Calculated properties

clean p(2×2)-reconstructed Ge(100) surface with asymmetric dimers, band of the antisymmetric C-H stretch of CH2 bonded to C and N (the lower in wavenumber of 2 such; one mode per cell) at the reacting site after the step Hf(NEtMe)4 → Hf(NEtMe)3* + NEtMe*, 1.3 nm² supercell by GGA-PBEsol (remark: another conformer than in r2SCAN+rVV10; the product may have lower forms) → ν̃_harm 2886 1/cm
alpha-Al2O3, C–Si defect pair (C_Al–Si_Al), charge -1, C1 symmetry, local vibrational mode: the 3rd highest of 5 by HSE06 at r2SCAN's lattice (remark: its lab check passed, but had no case like this) → ν_harm 1018 1/cm
4H-SiC [P63mc], C–Si defect pair (C_Si–Si_C), 4H polytype, charge +1, Cs symmetry, local vibrational mode: the 3rd highest of 5, mostly of atoms other than the defect's C and Si, in a phonon gap by r²SCAN (remark: its lab check passed, but had no case like this; less sure, as it changed much in a smaller cell) → ν_harm 709 1/cm, harmonic wavenumber ν̃ with the defect's carbon-12 atom replaced by carbon-13 708 1/cm, harmonic frequency with one ¹²C atom 1.66 Å from the defect's C replaced by ¹³C 701 1/cm
Si3N4 (amorphous, surface NH2: 4.3 nm⁻², surface NH: 4.3 nm⁻²), band of the Si-N stretch of NH2 bonded to Hf and Si (one mode per cell) at the reacting site after the step N-H* + HfCl4 → N-HfCl3* + HCl, 1.2 nm² supercell by rev-vdW-DF2 (remark: such values missed their lab check in r2SCAN+rVV10; one small patch, and a learned potential made the glass; the product may have lower forms) → ν̃_harm 736 1/cm
bare amorphous InGaZnO4, band of the umbrella of CH3 bonded to two Zn (mixed with the umbrella of CH3 bonded to Ga; one mode per cell) at the reacting site after the step AlMe2* → AlMe* + Me* (earlier: AlMe3 monomer dissociates at its bond to Me), 1.2 nm² supercell by r2SCAN+rVV10 (remark: such values missed their lab check in r2SCAN+rVV10; one small patch, and a learned potential made the glass; the product may have lower forms) → ν̃_harm 1222 1/cm, harmonic wavenumber after deuteration (H → D) 921 1/cm
uncovered (111) face of iridium, band of the wag of SiH2 bonded to three Ir (mixed with the in-plane vibration of H bonded to three Ir; one mode per cell) at the reacting site before the step SiH3* → SiH2* + H* (earlier: SiH4 dissociates at its bond to H), 1.0 nm² supercell by r2SCAN+rVV10 (remark: such values missed their lab check in r2SCAN+rVV10; one H had left the Si atom beforehand, which the equation doesn't show) → ν̃_harm 674 1/cm, harmonic wavenumber after deuteration (H → D) 484 1/cm
2H-WSe2 [P63/mmc], Nb on W's site next to P on Se's site, 2H polytype, at the measured lattice, charge 0, Cs symmetry, local vibrational mode: the highest of 3 by HSE06 → ν_harm 385 1/cm
Si(110) covered with hydrogen except at the reacting site, band of the bend of GeH bonded to Ge and two Si (2 modes per cell) at the reacting site before the step Br* + H* → HBr(g) (at two bonded surface atoms (Ge-Br and Ge-H)), 1.3 nm² supercell by GGA-PBEsol → intensity-weighted mean harmonic frequency 542 1/cm
uncovered (111) face of rhodium, band of the symmetric Rh-N stretch of NH bonded to N and two Rh (mixed with the skeletal bend at NH bonded to N and two Rh; skeletal bend at Rh bonded to N and 9 Rh; one mode per cell) at the reacting site after the step N2H4 → NHNH2* + H* (N2H4 dissociates at a bond to H), 1.0 nm² supercell by r2SCAN+rVV10 (remark: such values missed their lab check in r2SCAN+rVV10; the product may have lower forms) → ν̃_harm 501 1/cm, harmonic wavenumber after deuteration (H → D) 466 1/cm
bare AlN(10-10), gain peak (mostly the umbrella of CH3 bonded to N) in the infrared difference spectrum (after less before, reacting groups only, field normal to the surface, 20 cm-1 line width) of the step Hf(NMe2)4 → Hf(NMe2)3* + NMe2*, 0.9 nm² supercell by r2SCAN+rVV10 (remark: the product may have lower forms) → ν̃_harm 1453 1/cm
α-cristobalite SiO2(101) with 4.9 single silanols per nm², band of the O-H stretch of weakly hydrogen-bonded OH bonded to Si (the lower in wavenumber of 2 such; 2 modes per cell) at the reacting site before the step O-H* + MoCl5 → O-MoCl4* + HCl, 1.6 nm² cell by GGA-PBEsol (remark: such values missed their lab check in r2SCAN+rVV10) → intensity-weighted mean harmonic frequency 3492 1/cm
monoclinic ZrO2 [P21/c], C–C defect pair (C_O–C_O), charge +1, at a 3-fold site of O, C1 symmetry, local vibrational mode: the only one, mainly a stretch of C-C by RPBE at r2SCAN's lattice (remark: its lab check passed, but had no case like this) → ν_harm 1617 1/cm
diamond (C), B–Mg defect pair (B_C–Mg_C), charge 0, Cs but nearly C3v symmetry, local vibrational mode: the 2nd highest of 2 by r²SCAN → ν_harm 1378 1/cm, ω_harm (defect B: ¹¹B → ¹⁰B) 1400 1/cm
uncovered (111) face of aluminum, band of the rock of CH2 bonded to C and Ru (mixed with the rock of CH3 bonded to C; C-C stretch of CH3 bonded to C; the higher in wavenumber of 2 such; one mode per cell) at the reacting site after the step Ru(dmbd)(CO)3 → Ru(dmbd)(CO)2* + CO* (dmbd = 2,3-dimethylbutadiene), 1.1 nm² supercell by r2SCAN+rVV10 (remark: such values missed their lab check in r2SCAN+rVV10; the product may have lower forms) → ν̃_harm 1204 1/cm
uncovered (0001) face of ruthenium, band of the antisymmetric W-F stretch of F bonded to Ru and W (one mode per cell) at the reacting site after the step WF5* → WF4* + F* (earlier: WF6 dissociates at its bond to F), 1.0 nm² supercell by rev-vdW-DF2 (remark: such values missed their lab check in r2SCAN+rVV10; the product may have lower forms) → ν̃_harm 498 1/cm
GaN, Be–Mn defect pair (Be_Ga–Mn_Ga), charge +1, Cs symmetry, local vibrational mode: the 3rd highest of 3 found about its light atoms, in a phonon gap by RPBE at r2SCAN's lattice (remark: its lab check passed, but had no case like this) → ν_harm 425 1/cm
bare InAs(110), band of the In-O stretch of O bonded to In and Mo (mixed with the skeletal bend at Mo bonded to As, Cl and two O; skeletal bend at In bonded to three As and O; one mode per cell) at the reacting site after the step MoO2Cl2 → MoO2Cl* + Cl*, 1.6 nm² supercell by GGA-PBEsol (remark: the product may have lower forms) → ν̃_harm 322 1/cm
zinc-blende InP [F-43m], Be on In's site next to P on In's site, charge -1, Cs symmetry, local vibrational mode: the 3rd highest of 13 found about its light atoms by r²SCAN (remark: further local modes may be missing; the cell may be too small) → ν_harm 454 1/cm, harmonic vibrational frequency (64-site supercell, single k-point) 452 1/cm
c-BN, Be–H defect pair (Be_B–H_i), charge 0, Cs symmetry, local vibrational mode: the highest of 2, mainly a stretch of N-H by HSE06 at r2SCAN's lattice (remark: rough, as the stretch pulls hard on its neighbours) → ν_harm 3352 1/cm
(-111) facet of monoclinic HfO2 hydroxylated to 2.3 terminal and 2.3 bridging OH sites per nm², band of the O-H stretch of hydrogen-bonded OH bonded to two Hf (2 modes per cell) at the reacting site before the step O-H* + MoF6 → O-MoF5* + HF, 1.3 nm² supercell by r2SCAN+rVV10 (remark: such values missed their lab check in r2SCAN+rVV10; other bonds also changed, which the equation doesn't show) → intensity-weighted mean harmonic frequency 3113 1/cm, harmonic wavenumber after deuteration (H → D) 2271 1/cm
GaAs, Mg–Si defect pair (Mg_Ga–Si_Ga), charge 0, Cs symmetry, local vibrational mode: the 2nd highest of 6 by RPBE at r2SCAN's lattice → harmonic vibrational frequency (64-site supercell, single k-point) 382 1/cm
bare Mo(110), band of the C-H stretch of CH3 bonded to C (the higher in wavenumber of 2 such; one mode per cell) at the reacting site after the step ZnEt2 → ZnEt* + Et*, 1.1 nm² cell by GGA-PBEsol (remark: such values missed their lab check in r2SCAN+rVV10; the product may have lower forms) → ν̃_harm 2976 1/cm
fluorinated wurtzite ZnO(10-10), with 11.9 F per nm², band of the symmetric Zn-F stretch of F bonded to two Zn (4 modes per cell), 1.3 nm² supercell by r2SCAN+rVV10 (remark: such values missed their lab check in r2SCAN+rVV10) → intensity-weighted mean harmonic frequency 439 1/cm
GaP, O–vacancy defect pair (O_P–V_Ga), charge -2, C3v symmetry, local vibrational mode: the highest of 2, 2-fold degenerate by PBEsol at r2SCAN's lattice (remark: the cell may be too small) → harmonic vibrational frequency (64-site supercell, single k-point) 425 1/cm
hydroxylated MgO(111) surface (13.1 bridging OH/nm²), band of the C-H stretch of CH3 bonded to N (mixed with the antisymmetric C-H stretch of CH3 bonded to N; the 2nd highest in wavenumber of 3 such; 5 modes per cell) at the reacting site after the step O-H* + Hf(NMe2)4 → O-Hf(NMe2)3* + HNMe2, 0.9 nm² supercell by rev-vdW-DF2 (remark: such values missed their lab check in r2SCAN+rVV10; the product may have lower forms) → intensity-weighted mean harmonic frequency 2853 1/cm
bare W(110), band of the rock of CH3 bonded to Si (mixed with the rock of CH3 bonded to Si and W; the lower in wavenumber of 2 such; one mode per cell) at the reacting site after the step SiMe3(NMe2) → SiMe3* + NMe2*, 1.1 nm² cell by r2SCAN+rVV10 (remark: such values missed their lab check in r2SCAN+rVV10; the product may have lower forms) → ν̃_harm 723 1/cm, harmonic wavenumber after deuteration (H → D) 535 1/cm